formula & space group & system & functional & remark & result \\
\hline
Cu4MgP2 & P42/mnm & - & DFT (PBEsol) & without LO-TO splitting & highest-frequency Γ mode without LO–TO splitting 370 cm-1 \\
Co3YLa7 & P3 & O(i)^{×}, 33-atom cell & r2SCAN meta-GGA & doubtful: this method may have relaxed the cell to another structure than the given one & average DOS within approximately ±0.4 eV of the Fermi level 0.992 states/eV per atom \\
Ni3Ti5(110) slab & P4/mmm & 8.4 Å film & r2SCAN+rVV10 & - & work function Φ 4.06 eV \\
Ti5CuAl4 & P4/mmm & neutral Cu vacancy, 40-atom cell, from the pure elements & DFT-LDA & doubtful: it includes the strain energy of another functional's geometry & E_form 1.93 eV \\
Ti3VAl2C2 & P-3m1 & P substituting for C (site 3 of 3), 25% P & HISS & - & average DOS within approximately ±0.4 eV of the Fermi level 0.321 states/eV per atom \\
CsKTaBr4I2 & I-4m2 & - & DFT (PBEsol) & doubtful: the cell and its end members may not have kept one structure & energy of mixing ΔE_mix (reference states: Cs2TaBr4I2 and K2TaBr4I2, both in space group I4/mmm) 3.030 meV/atom \\
Ca2Ni3P4 & P-4m2 & neutral Ni vacancy (site 3 of 3), 36-atom cell, from the pure elements & MACE-MPA-0 (machine-learned potential) & - & E_form 1.36 eV \\
Au5Ti3(110) slab & P4/mmm & 9.6 Å film & DFT (PBEsol) & - & specific surface energy 1.44 J/m^2 \\